{"formula": "tetragonal NbNiAl₂", "sg": "P4/mmm", "xc": "PBEsol", "c13 [GPa]": 128.7, "c33 [GPa]": 219.2, "c44 [GPa]": 122.0, "Poisson's ratio from the Hill-averaged bulk and shear moduli": 0.285, "longitudinal sound speed in the polycrystalline material [km s⁻¹]": 6.691, "polycrystalline shear wave velocity [km s⁻¹]": 3.670}
{"formula": "ScHfZn2", "sg": "P4/mmm", "xc": "PBEsol", "c13 [GPa]": 89.54, "c33 [GPa]": 129.1, "c44 [GPa]": 79.93, "Poisson's ratio from the Hill-averaged bulk and shear moduli": 0.302, "longitudinal sound speed in the polycrystalline material [km s⁻¹]": 4.445, "polycrystalline shear wave velocity [km s⁻¹]": 2.366}
{"formula": "Co4Pt5Zn", "sg": "P4/mmm", "xc": "HSE06", "remark": "doubtful: the cell isn't fully relaxed", "c13 [GPa]": 119.5, "c33 [GPa]": 203.6, "c44 [GPa]": 83.52, "largest local magnetic moment (spin contribution) [μB]": 2.454, "Poisson's ratio from the Hill-averaged bulk and shear moduli": 0.323}
{"formula": "tetragonal Ti₂Ag₃", "sg": "P4/nmm", "xc": "PBEsol", "c13 [GPa]": 106.8, "c33 [GPa]": 192.1, "c44 [GPa]": 80.62, "largest local magnetic moment (spin contribution) [μB]": 0.419, "Poisson's ratio from the Hill-averaged bulk and shear moduli": 0.352}
{"formula": "tetragonal Sr₂ZnO₂I₂", "sg": "I4/mmm", "xc": "rVV10", "c13 [GPa]": 16.64, "c33 [GPa]": 30.44, "c44 [GPa]": 15.14, "Poisson's ratio from the Hill-averaged bulk and shear moduli": 0.248}
{"formula": "tetragonal Co₂PtPd", "sg": "P4/mmm", "xc": "PBEsol", "c13 [GPa]": 171.8, "c33 [GPa]": 320.7, "c44 [GPa]": 143.4, "largest local magnetic moment (spin contribution) [μB]": 1.921, "Poisson's ratio from the Hill-averaged bulk and shear moduli": 0.287, "longitudinal sound speed in the polycrystalline material [km s⁻¹]": 5.329}
{"formula": "rhombohedral Hf₂AlN", "sg": "R3̄m", "xc": "PBEsol", "c13 [GPa]": 101.4, "c33 [GPa]": 258.4, "c44 [GPa]": 89.11, "Poisson's ratio from the Hill-averaged bulk and shear moduli": 0.253, "longitudinal sound speed in the polycrystalline material [km s⁻¹]": 5.151, "polycrystalline shear wave velocity [km s⁻¹]": 2.964}
{"formula": "trigonal BaLa₂Co", "sg": "P3̄m1", "xc": "PBEsol", "c13 [GPa]": 11.58, "c33 [GPa]": 30.67, "c44 [GPa]": 7.88, "Poisson's ratio from the Hill-averaged bulk and shear moduli": 0.309, "longitudinal sound speed in the polycrystalline material [km s⁻¹]": 2.481, "polycrystalline shear wave velocity [km s⁻¹]": 1.304}
{"formula": "trigonal NbMoN", "sg": "P3m1", "xc": "PBEsol", "c13 [GPa]": 235.4, "c33 [GPa]": 424.2, "c44 [GPa]": 93.55, "Poisson's ratio from the Hill-averaged bulk and shear moduli": 0.330, "longitudinal sound speed in the polycrystalline material [km s⁻¹]": 6.611, "polycrystalline shear wave velocity [km s⁻¹]": 3.330}
{"formula": "tetragonal Rh₂PtIn", "sg": "I4/mmm", "xc": "PBEsol", "c13 [GPa]": 189.1, "c33 [GPa]": 298.6, "c44 [GPa]": 111.9, "Poisson's ratio from the Hill-averaged bulk and shear moduli": 0.336, "longitudinal sound speed in the polycrystalline material [km s⁻¹]": 4.867, "polycrystalline shear wave velocity [km s⁻¹]": 2.417}
{"formula": "rhombohedral Y₂PtTe", "sg": "R3̄m", "xc": "PBEsol", "c13 [GPa]": 58.26, "c33 [GPa]": 117.5, "c44 [GPa]": 38.04, "Poisson's ratio from the Hill-averaged bulk and shear moduli": 0.314, "longitudinal sound speed in the polycrystalline material [km s⁻¹]": 3.787, "polycrystalline shear wave velocity [km s⁻¹]": 1.972}
{"formula": "Zn2GeTe4", "sg": "I-42m", "xc": "PBEsol", "c13 [GPa]": 27.41, "c33 [GPa]": 50.17, "c44 [GPa]": 27.91, "Poisson's ratio from the Hill-averaged bulk and shear moduli": 0.256, "longitudinal sound speed in the polycrystalline material [km s⁻¹]": 3.133, "polycrystalline shear wave velocity [km s⁻¹]": 1.794}
{"formula": "rhombohedral CrSb₃S₈", "sg": "R3̄m", "xc": "rVV10", "c13 [GPa]": 12.89, "c33 [GPa]": 37.45, "c44 [GPa]": 9.63, "largest local magnetic moment (spin contribution) [μB]": 2.171, "Poisson's ratio from the Hill-averaged bulk and shear moduli": 0.258}
{"formula": "trigonal Zn₆Se₅Te", "sg": "P31m", "xc": "PBEsol", "c13 [GPa]": 37.07, "c33 [GPa]": 120.8, "c44 [GPa]": 22.46, "Poisson's ratio from the Hill-averaged bulk and shear moduli": 0.312, "longitudinal sound speed in the polycrystalline material [km s⁻¹]": 4.266, "polycrystalline shear wave velocity [km s⁻¹]": 2.228}
{"formula": "rhombohedral Co₃Cu₄", "sg": "R3̄m", "xc": "PBEsol", "c13 [GPa]": 104.5, "c33 [GPa]": 334.3, "c44 [GPa]": 66.81, "largest local magnetic moment (spin contribution) [μB]": 1.582, "Poisson's ratio from the Hill-averaged bulk and shear moduli": 0.319}
{"formula": "Y2Fe3Si", "sg": "P63/mmc", "xc": "PBEsol", "c13 [GPa]": 71.81, "c33 [GPa]": 214.9, "c44 [GPa]": 52.35, "largest local magnetic moment (spin contribution) [μB]": 1.583, "Poisson's ratio from the Hill-averaged bulk and shear moduli": 0.282, "longitudinal sound speed in the polycrystalline material [km s⁻¹]": 5.632}
{"formula": "Mn3Fe4", "sg": "I4mm", "xc": "PBEsol", "remark": "doubtful", "c13 [GPa]": 127.1, "c33 [GPa]": 303.1, "c44 [GPa]": 174.4, "largest local magnetic moment (spin contribution) [μB]": 1.723, "Poisson's ratio from the Hill-averaged bulk and shear moduli": 0.225, "longitudinal sound speed in the polycrystalline material [km s⁻¹]": 6.717}
{"formula": "rhombohedral Sc₃C", "sg": "R3̄m", "xc": "PBEsol", "c13 [GPa]": 26.28, "c33 [GPa]": 134.9, "c44 [GPa]": 9.99, "Poisson's ratio from the Hill-averaged bulk and shear moduli": 0.343}
{"formula": "rhombohedral CsPbAs", "sg": "R3m", "xc": "PBEsol", "remark": "doubtful: it relaxed to a cell whose proportions differ from the given one's by over 8%", "c13 [GPa]": 13.83, "c33 [GPa]": 33.57, "c44 [GPa]": 13.48, "Poisson's ratio from the Hill-averaged bulk and shear moduli": 0.265, "longitudinal sound speed in the polycrystalline material [km s⁻¹]": 2.488, "polycrystalline shear wave velocity [km s⁻¹]": 1.408}
{"formula": "tetragonal LaCo₂SiP", "sg": "I4mm", "xc": "PBEsol", "c13 [GPa]": 102.4, "c33 [GPa]": 142.1, "c44 [GPa]": 114.7, "largest local magnetic moment (spin contribution) [μB]": 0.542, "Poisson's ratio from the Hill-averaged bulk and shear moduli": 0.250, "longitudinal sound speed in the polycrystalline material [km s⁻¹]": 5.781}
{"formula": "tetragonal ordered Ta₀.₅Nb₀.₅Mo", "sg": "P4/mmm", "xc": "PBEsol", "c13 [GPa]": 153.2, "c33 [GPa]": 412.5, "c44 [GPa]": 66.67, "Poisson's ratio from the Hill-averaged bulk and shear moduli": 0.337, "longitudinal sound speed in the polycrystalline material [km s⁻¹]": 5.484, "polycrystalline shear wave velocity [km s⁻¹]": 2.720}
{"formula": "hexagonal Mn₄ZnGaC₂", "sg": "P6̄m2", "xc": "PBEsol", "c13 [GPa]": 119.5, "c33 [GPa]": 306.0, "c44 [GPa]": 103.6, "largest local magnetic moment (spin contribution) [μB]": 1.858, "Poisson's ratio from the Hill-averaged bulk and shear moduli": 0.271, "longitudinal sound speed in the polycrystalline material [km s⁻¹]": 6.498}
{"formula": "CrRh2", "sg": "I4/mmm", "xc": "PBEsol", "c13 [GPa]": 198.4, "c33 [GPa]": 454.8, "c44 [GPa]": 177.0, "Poisson's ratio from the Hill-averaged bulk and shear moduli": 0.275, "longitudinal sound speed in the polycrystalline material [km s⁻¹]": 6.628, "polycrystalline shear wave velocity [km s⁻¹]": 3.693}
{"formula": "trigonal ordered Na₀.₅Li₀.₅BeP", "sg": "P3̄m1", "xc": "PBEsol", "c13 [GPa]": 15.43, "c33 [GPa]": 53.16, "c44 [GPa]": 24.65, "Poisson's ratio from the Hill-averaged bulk and shear moduli": 0.191, "longitudinal sound speed in the polycrystalline material [km s⁻¹]": 7.473, "polycrystalline shear wave velocity [km s⁻¹]": 4.616}
{"formula": "trigonal Ba₃MnSb₂O₆", "sg": "P3̄m1", "xc": "r2SCAN", "c13 [GPa]": 29.64, "c33 [GPa]": 168.8, "c44 [GPa]": 37.02, "largest local magnetic moment (spin contribution) [μB]": 4.253, "Poisson's ratio from the Hill-averaged bulk and shear moduli": 0.247, "longitudinal sound speed in the polycrystalline material [km s⁻¹]": 4.650}
{"formula": "FeIr3Rh12", "sg": "P4/mmm", "xc": "PBEsol", "c13 [GPa]": 209.8, "c33 [GPa]": 473.0, "c44 [GPa]": 214.3, "largest local magnetic moment (spin contribution) [μB]": 2.874, "Poisson's ratio from the Hill-averaged bulk and shear moduli": 0.255}
{"formula": "tetragonal TiCoAgAl", "sg": "P4mm", "xc": "PBEsol", "c13 [GPa]": 124.3, "c33 [GPa]": 182.2, "c44 [GPa]": 83.21, "Poisson's ratio from the Hill-averaged bulk and shear moduli": 0.331, "longitudinal sound speed in the polycrystalline material [km s⁻¹]": 5.535, "polycrystalline shear wave velocity [km s⁻¹]": 2.784}
{"formula": "rhombohedral MgTi₂C", "sg": "R3m", "xc": "PBEsol", "c13 [GPa]": 33.17, "c33 [GPa]": 181.4, "c44 [GPa]": 10.25, "Poisson's ratio from the Hill-averaged bulk and shear moduli": 0.343}
{"formula": "trigonal TaMoN₂", "sg": "P3̄m1", "xc": "PBEsol", "c13 [GPa]": 207.7, "c33 [GPa]": 823.6, "c44 [GPa]": 288.0, "Poisson's ratio from the Hill-averaged bulk and shear moduli": 0.240, "longitudinal sound speed in the polycrystalline material [km s⁻¹]": 7.359, "polycrystalline shear wave velocity [km s⁻¹]": 4.303}
{"formula": "tetragonal Ag₂HgBr₄", "sg": "I4̄2m", "xc": "PBEsol", "c13 [GPa]": 10.04, "c33 [GPa]": 14.72, "c44 [GPa]": 6.57, "Poisson's ratio from the Hill-averaged bulk and shear moduli": 0.345, "longitudinal sound speed in the polycrystalline material [km s⁻¹]": 1.650, "polycrystalline shear wave velocity [km s⁻¹]": 0.803}
{"formula": "CdZn3S2Te2", "sg": "P3m1", "xc": "PBEsol", "c13 [GPa]": 35.89, "c33 [GPa]": 104.2, "c44 [GPa]": 20.06, "Poisson's ratio from the Hill-averaged bulk and shear moduli": 0.319, "longitudinal sound speed in the polycrystalline material [km s⁻¹]": 4.114, "polycrystalline shear wave velocity [km s⁻¹]": 2.120}
{"formula": "tetragonal Cs₂ZnSnTe₄", "sg": "I4̄2m", "xc": "PBEsol", "c13 [GPa]": 7.41, "c33 [GPa]": 49.66, "c44 [GPa]": 7.46, "Poisson's ratio from the Hill-averaged bulk and shear moduli": 0.282, "longitudinal sound speed in the polycrystalline material [km s⁻¹]": 2.328, "polycrystalline shear wave velocity [km s⁻¹]": 1.282}